- gas-phase reaction ZnMe(OH) → Zn(OH) + Me: PBE0-D3(BJ) Zn-C bond length to the leaving ligand in the reactant 1.905 Å, Wiberg-Mayer bond order to the leaving group (total) 0.67, relaxed bond stiffness (inverse compliance) of the bond being cleaved 245 N/m, Q_Bader(L), L = leaving ligand, reactant geometry -0.34 e, bond snapping energy (electronic, unrelaxed fragments) 356 kJ/mol
- elementary step NH3* + I* → NH2* + HI* on Al/Ni-terminated NiAl(110): harmonic transition-state theory on optB88-vdW//rev-vdW-DF2 (remark: the same calculation in rev-vdW-DF2 missed its lab check on barriers) 200 °C forward rate constant per site at unit coverages, log10(k/s⁻¹) -6.7, 300 °C forward rate constant per site at unit coverages, log10(k/s⁻¹) -3.5, 400 °C forward rate constant per site at unit coverages, log10(k/s⁻¹) -1.2, log₁₀(k_−1/s⁻¹), reverse step, per site with θ = 1 for each reacting adsorbate, T = 300 °C 8.4
- interstitial H near the interface of amorphous HfO2 on amorphous InGaZn4O7, 4.7 Å into the amorphous HfO2 from interface 1, bonded to 1 O at charge +1, bonded to 3 Hf at charge -1: HSE (remark: one site in one model; one charge is only metastable; this method missed its lab check) +1/-1 trap level above the valence band edge of amorphous HfO2 3.82 eV, (+1/-1) charge transition level below the CBM of amorphous HfO2 1.73 eV
- amorphous oxide with a metal composition of In:Ga:Zn = 3:1:2, Zn atom (bonded to 4 O at 1.89 to 2.02 Å), melt-quench model no. 2, without defects: HSE06 on r2SCAN geometries (remark: such values missed their lab check; a learned potential made the glass) ⁶⁷Zn quadrupolar coupling constant C_Q 18.0 MHz
- saddle point for the gas-phase MoO2I2 + N2H4 → MoO2(NH2NH)I + HI protonolysis reaction, S = 0 pathway, step 1 of 2: ωB97X-D3(BJ) H-I internuclear distance for the bond formed in going from reactants to products 2.29 Å, H–I Mayer BO (bond made in the reaction) 0.29
- amorphous-phase AlN, reaction Al-N + NH3 → Al-NH2 + H-N of one molecule with one Al-N bond, at one 2.06 Å bond chosen for a low-lying TS, where the attacked Al has 5 N neighbors and the leaving N has 4 Al, at 99°, 116° and 137° to the bond: r2SCAN+rVV10 (remark: this method missed its lab check on reaction energies; a learned potential made the glass; other bonds change too; the search is unsure in glasses with a metal) ΔrE relative to the infinitely separated molecule and glass, negative if exoergic 0.29 eV
- W single atom on free-standing 1H-phase MoS2 monolayer with one Re dopant occupying one Mo site: r2SCAN+rVV10 (remark: this method missed its lab check; a lower state that displaces an atom of the sheet isn't counted) adsorption energy at the most stable site, relative to the isolated atom (positive = bound) 4.63 eV, E_f at the lowest-energy site (μ_W = bulk W) 3.73 eV, lowest-energy-site energy with respect to an adatom on the pristine monolayer -2.70 eV
- rhombohedral aluminum fluoride, Si interstitial (Si_i): r2SCAN with HSE06 band edges (remark: a lower state may be missing; such peaks were too low in GaN) emission peak energy for radiative hole capture in charge state 0 4.23 eV